First-principles data

Formula	Space group	Case	Functional	ΔM_net [μ_B]
orthorhombic perovskite CaVO3	-	neutral vanadium vacancy, V-rich	r2SCAN+U	3
NiCr2O4	Ima2	neutral chromium vacancy, site 4a at 0 0 0.5, Cr-rich	r2SCAN+U	2
Ba2YMoO6	P-1	neutral barium vacancy, Ba-rich	r2SCAN+U	0.0
SrS3	P-421m	neutral sulfur vacancy, site 2c at 0 0.5 0.19, S-rich	r2SCAN meta-GGA	0.0
Ca3Sc2Ge3O12	Ia-3d	neutral Ca vacancy, Ca-rich	r2SCAN meta-GGA	0.0
ScSb3Te6	R-3m	neutral tellurium vacancy, site 3a at 0 0 0, Te-rich	r2SCAN+rVV10	0.0
BaMn2O(PO4)2	C2	neutral barium vacancy, Ba-rich	r2SCAN+U	-2
KCr(SO4)2	P-3	neutral potassium vacancy, K-rich	r2SCAN+U	-1
Te2O5	P21	neutral tellurium vacancy, site 2a at 0.14 0 0.38, Te-rich	r2SCAN meta-GGA	0.0
YMoO3	Pnma	neutral molybdenum vacancy, Mo-rich	r2SCAN+U	0.0
Mn2SiO4	Pnma	neutral Si vacancy, Si-rich	r2SCAN+U	4
Mg3Nb2O8	Cmce	neutral magnesium vacancy, site 8e at 0.25 0.13 0.25, Mg-rich	r2SCAN meta-GGA	0.0